First-principles data

We ran harmonic transition-state theory on r2SCAN+rVV10//rev-vdW-DF2 on the dissociation of adsorbed SiI3CH2CHCH2 into adsorbed SiI2CH2CHCH2 and I on the Ni/Si-terminated NiSi(111) surface (remark: the same calculation in rev-vdW-DF2 missed its lab check on barriers) and found that its log10 of the forward rate constant in s⁻¹ (200 °C) is 9.0, its log10 of the forward rate constant in s⁻¹ (300 °C) is 9.6, its log10 of the forward rate constant in s⁻¹ (400 °C) is 10.1, its log10 of the backward rate constant in s⁻¹ (300 °C, per site at unit coverages) is -7.9 and its log10 of the reaction probability per collision from the gas (300 °C) is 0.0. We ran harmonic transition-state theory on r2SCAN+rVV10//rev-vdW-DF2 on NH2NH* → NHNH* + H* on Ir(211) (remark: the same calculation in rev-vdW-DF2 missed its lab check on barriers) and found that its log10 of the forward rate constant in s⁻¹ (200 °C) is 7.1, its log10 of the forward rate constant in s⁻¹ (300 °C) is 8.3, its log10 of the forward rate constant in s⁻¹ (400 °C) is 9.1 and its log10 of the backward rate constant in s⁻¹ (300 °C, per site at unit coverages) is 0.7. We ran harmonic transition-state theory on optB88-vdW//rev-vdW-DF2 on the dissociation of CH3C(CH2)(CH3)N* into CH3C(CH)(CH3)N* and H* on Si-terminated hexagonal MoSi2(10-11) (remark: the same calculation in rev-vdW-DF2 missed its lab check on barriers) and found that its log10 of the forward rate constant in s⁻¹ (200 °C) is 2.5, its log10 of the forward rate constant in s⁻¹ (300 °C) is 4.3, its log10 of the forward rate constant in s⁻¹ (400 °C) is 5.7 and its log10 of the backward rate constant in s⁻¹ (300 °C, per site at unit coverages) is 1.8. We ran harmonic transition-state theory on optB88-vdW//rev-vdW-DF2 on the reaction Al(hfac)Cl* → Al(hfac)* + Cl* on Al-terminated θ-CuAl2(001) (hfac: hexafluoroacetylacetonate) (remark: the same calculation in rev-vdW-DF2 missed its lab check on barriers) and found that its log10 of the forward rate constant in s⁻¹ (200 °C) is 4.8, its log10 of the forward rate constant in s⁻¹ (300 °C) is 6.2, its log10 of the forward rate constant in s⁻¹ (400 °C) is 7.2 and its log10 of the backward rate constant in s⁻¹ (300 °C, per site at unit coverages) is 12.1. When the formation of MoF4* and NH3* from Mo(NH3)F4* on the Mo/N-terminated (001) facet of β-phase Mo2N is calculated with harmonic transition-state theory on optB88-vdW//rev-vdW-DF2 (remark: the same calculation in rev-vdW-DF2 missed its lab check on barriers; the barrier may be too low, as DFT didn't follow the whole path), the log10 of the forward rate constant in s⁻¹ (200 °C) is 2.1, the log10 of the forward rate constant in s⁻¹ (300 °C) is 3.9 and the log10 of the forward rate constant in s⁻¹ (400 °C) is 5.1. We ran harmonic transition-state theory on optB88-vdW//rev-vdW-DF2 on CH3CH(CH2)CH3(ads) → CH3C(CH2)CH3(ads) + H(ads) on Al-terminated RuAl(100) (remark: the same calculation in rev-vdW-DF2 missed its lab check on barriers) and found that its log10 of the forward rate constant in s⁻¹ (200 °C) is 4.3, its log10 of the forward rate constant in s⁻¹ (300 °C) is 5.9, its log10 of the forward rate constant in s⁻¹ (400 °C) is 6.9 and its log10 of the backward rate constant in s⁻¹ (300 °C, per site at unit coverages) is 8.4. When the adsorbate reaction H2* + Cl* ⟶ HCl* + H* on the (111) surface of copper is calculated with harmonic transition-state theory on optB88-vdW//rev-vdW-DF2 (remark: the same calculation in rev-vdW-DF2 missed its lab check on barriers), the log10 of the forward rate constant in s⁻¹ (200 °C, per site at unit coverages) is -0.8, the log10 of the forward rate constant in s⁻¹ (300 °C, per site at unit coverages) is 1.0, the log10 of the forward rate constant in s⁻¹ (400 °C, per site at unit coverages) is 2.2 and the log10 of the backward rate constant in s⁻¹ (300 °C, per site at unit coverages) is 9.8. When the reaction SiHN(CH3)2* → SiN(CH3)2* + H* on Ru/Si-terminated CsCl-type RuSi(110) is calculated with harmonic transition-state theory on optB88-vdW//rev-vdW-DF2 (remark: the same calculation in rev-vdW-DF2 missed its lab check on barriers), the log10 of the forward rate constant in s⁻¹ (200 °C) is 9.9, the log10 of the forward rate constant in s⁻¹ (300 °C) is 10.8, the log10 of the forward rate constant in s⁻¹ (400 °C) is 11.4 and the log10 of the backward rate constant in s⁻¹ (300 °C, per site at unit coverages) is 10.2. When the reaction (CH3)3CNH2* + O* → CH3C(CH2)(CH3)NH2* + OH* on W(110) is calculated with harmonic transition-state theory on RPBE//rev-vdW-DF2, the log10 of the forward rate constant in s⁻¹ (200 °C, per site at unit coverages) is -4.7, the log10 of the forward rate constant in s⁻¹ (300 °C, per site at unit coverages) is -1.8, the log10 of the forward rate constant in s⁻¹ (400 °C, per site at unit coverages) is 0.3 and the log10 of the backward rate constant in s⁻¹ (300 °C, per site at unit coverages) is 6.9. When CH3CHC* → CH2CHC* + H* on Mo(321) is calculated with harmonic transition-state theory on optB88-vdW//rev-vdW-DF2 (remark: the same calculation in rev-vdW-DF2 missed its lab check on barriers), the log10 of the forward rate constant in s⁻¹ (200 °C) is 11.6, the log10 of the forward rate constant in s⁻¹ (300 °C) is 11.8, the log10 of the forward rate constant in s⁻¹ (400 °C) is 12.0 and the log10 of the backward rate constant in s⁻¹ (300 °C, per site at unit coverages) is 3.9. We ran harmonic transition-state theory on rev-vdW-DF2 on SiH3CH3(ads) → SiH2CH3(ads) + H(ads) on Si-terminated tetragonal WSi2(112) (remark: this method missed its lab check on barriers) and found that its log10 of the forward rate constant in s⁻¹ (200 °C) is 8.8, its log10 of the forward rate constant in s⁻¹ (300 °C) is 9.3, its log10 of the forward rate constant in s⁻¹ (400 °C) is 9.6, its log10 of the backward rate constant in s⁻¹ (300 °C, per site at unit coverages) is 0.1 and its log10 of the reaction probability per collision from the gas (300 °C) is -2.9. When SiCl2N(CH3)2(ads) → N(CH3)2(ads) + SiCl2(ads) on Mo3Si(110) with Si termination is calculated with harmonic transition-state theory on RPBE//rev-vdW-DF2, the log10 of the forward rate constant in s⁻¹ (200 °C) is 7.6, the log10 of the forward rate constant in s⁻¹ (300 °C) is 8.6, the log10 of the forward rate constant in s⁻¹ (400 °C) is 9.3 and the log10 of the backward rate constant in s⁻¹ (300 °C, per site at unit coverages) is 10.3. We ran harmonic transition-state theory on r2SCAN+rVV10//rev-vdW-DF2 on the reaction CH3C(CH2)CH2* → CH3C(CH)CH2* + H* on N/Ti-terminated TiN(100) (remark: the same calculation in rev-vdW-DF2 missed its lab check on barriers) and found that its log10 of the forward rate constant in s⁻¹ (200 °C) is -6.9, its log10 of the forward rate constant in s⁻¹ (300 °C) is -3.4, its log10 of the forward rate constant in s⁻¹ (400 °C) is -1.0 and its log10 of the backward rate constant in s⁻¹ (300 °C, per site at unit coverages) is 8.8. When TiI2(ads) → TiI(ads) + I(ads) on Al-terminated Al3Ti(110) is calculated with harmonic transition-state theory on rev-vdW-DF2 (remark: this method missed its lab check on barriers; the program warned about an electronic state), the log10 of the forward rate constant in s⁻¹ (200 °C) is 5.0, the log10 of the forward rate constant in s⁻¹ (300 °C) is 6.2, the log10 of the forward rate constant in s⁻¹ (400 °C) is 7.1 and the log10 of the backward rate constant in s⁻¹ (300 °C, per site at unit coverages) is 11.2. When the decomposition PF3* → PF2* + F* over Si-terminated PtSi(011), indexed with b < a < c is calculated with harmonic transition-state theory on r2SCAN+rVV10//rev-vdW-DF2 (remark: the same calculation in rev-vdW-DF2 missed its lab check on barriers), the log10 of the forward rate constant in s⁻¹ (200 °C) is 4.4, the log10 of the forward rate constant in s⁻¹ (300 °C) is 6.0, the log10 of the forward rate constant in s⁻¹ (400 °C) is 7.2, the log10 of the backward rate constant in s⁻¹ (300 °C, per site at unit coverages) is -7.2 and the log10 of the reaction probability per collision from the gas (300 °C) is -5.0. We ran harmonic transition-state theory on optB88-vdW//rev-vdW-DF2 on the reaction Ni(CH2CHCH2)(CH2CCH2)* → Ni(CH2CHCH2)* + CH2CCH2* on Si-terminated NiSi2(111) (remark: the same calculation in rev-vdW-DF2 missed its lab check on barriers) and found that its log10 of the forward rate constant in s⁻¹ (200 °C) is 6.0, its log10 of the forward rate constant in s⁻¹ (300 °C) is 7.2, its log10 of the forward rate constant in s⁻¹ (400 °C) is 8.1 and its log10 of the backward rate constant in s⁻¹ (300 °C, per site at unit coverages) is 3.1. We ran harmonic transition-state theory on RPBE//rev-vdW-DF2 on Ta(NH2)F* → Ta(NH)F* + H* on the N-terminated ε-TaN(10-11) surface and found that its log10 of the forward rate constant in s⁻¹ (200 °C) is 4.8, its log10 of the forward rate constant in s⁻¹ (300 °C) is 6.3, its log10 of the forward rate constant in s⁻¹ (400 °C) is 7.3 and its log10 of the backward rate constant in s⁻¹ (300 °C, per site at unit coverages) is -2.6. We ran harmonic transition-state theory on rev-vdW-DF2 on the reaction Co(CH3C(CH2)CH3)Cl* → CoCl* + CH3C(CH2)CH3* on Al/Co-terminated CoAl(110) (remark: this method missed its lab check on barriers; the saddle has no imaginary mode on a rigid slab; the program warned about an electronic state) and found that its log10 of the forward rate constant in s⁻¹ (200 °C) is 5.0, its log10 of the forward rate constant in s⁻¹ (300 °C) is 6.3 and its log10 of the forward rate constant in s⁻¹ (400 °C) is 7.1. We ran harmonic transition-state theory on r2SCAN+rVV10//rev-vdW-DF2 on RhCl(CO)2* → RhCl(CO)* + CO* on Rh(111) precovered with 6.0 O atoms/nm² (periodic surface cell of 1.01 square nanometres) (remark: the same calculation in rev-vdW-DF2 missed its lab check on clean surfaces' barriers; the barrier may be too high, as the path starts above the reactants' lowest state; the slab's lower magnetic state isn't used; may be too fast, as any rise to the separated fragments isn't counted) and found that its log10 of the forward rate constant in s⁻¹ (200 °C) is 10.2, its log10 of the forward rate constant in s⁻¹ (300 °C) is 10.6, its log10 of the forward rate constant in s⁻¹ (400 °C) is 10.9 and its log10 of the reaction probability per collision from the gas (300 °C, if the layer doesn't block it) is 0.0. We ran harmonic transition-state theory on rev-vdW-DF2 on the reaction CH2C(CH2)NH(a) → CH2C(CH2)N(a) + H(a) on δ-Ni2Si(100), Ni termination, b < a < c axis convention (remark: this method missed its lab check on barriers) and found that its log10 of the forward rate constant in s⁻¹ (200 °C) is 3.0, its log10 of the forward rate constant in s⁻¹ (300 °C) is 4.7, its log10 of the forward rate constant in s⁻¹ (400 °C) is 5.9 and its log10 of the backward rate constant in s⁻¹ (300 °C, per site at unit coverages) is 5.2. When the reaction CH3CHC* → CH2CHC* + H* on Si-terminated ZrSi2(021) (axes c < a < b) is calculated with harmonic transition-state theory on r2SCAN+rVV10//rev-vdW-DF2 (remark: the same calculation in rev-vdW-DF2 missed its lab check on barriers), the log10 of the forward rate constant in s⁻¹ (200 °C) is 2.0, the log10 of the forward rate constant in s⁻¹ (300 °C) is 3.8, the log10 of the forward rate constant in s⁻¹ (400 °C) is 5.0 and the log10 of the backward rate constant in s⁻¹ (300 °C, per site at unit coverages) is -0.5. We ran harmonic transition-state theory on r2SCAN+rVV10//rev-vdW-DF2 on bond scission in HCN* yielding CN* + H* on Si-terminated TiSi(210) (axes chosen so that b < c < a) (remark: the same calculation in rev-vdW-DF2 missed its lab check on barriers) and found that its log10 of the forward rate constant in s⁻¹ (200 °C) is 2.6, its log10 of the forward rate constant in s⁻¹ (300 °C) is 4.5, its log10 of the forward rate constant in s⁻¹ (400 °C) is 5.9, its log10 of the backward rate constant in s⁻¹ (300 °C, per site at unit coverages) is 6.5 and its log10 of the reaction probability per collision from the gas (300 °C) is 0.0. When the reaction N(CH3)2* + O* → CH3NCH2* + OH* on Ru(0001) is calculated with harmonic transition-state theory on r2SCAN+rVV10//rev-vdW-DF2 (remark: the same calculation in rev-vdW-DF2 missed its lab check on barriers), the log10 of the forward rate constant in s⁻¹ (200 °C, per site at unit coverages) is -1.4, the log10 of the forward rate constant in s⁻¹ (300 °C, per site at unit coverages) is 1.0, the log10 of the forward rate constant in s⁻¹ (400 °C, per site at unit coverages) is 2.8 and the log10 of the backward rate constant in s⁻¹ (300 °C, per site at unit coverages) is 4.5. When Co(PF3)3(ads) → Co(PF3)2(ads) + PF3(ads) on CoSi2(111) with Si termination is calculated with harmonic transition-state theory on optB88-vdW//rev-vdW-DF2 (remark: the same calculation in rev-vdW-DF2 missed its lab check on barriers; no saddle, as the path falls straight to the products), the log10 of the forward rate constant in s⁻¹ (200 °C) is 7.4, the log10 of the forward rate constant in s⁻¹ (300 °C) is 8.3, the log10 of the forward rate constant in s⁻¹ (400 °C) is 8.9 and the log10 of the backward rate constant in s⁻¹ (300 °C, per site at unit coverages) is 1.1.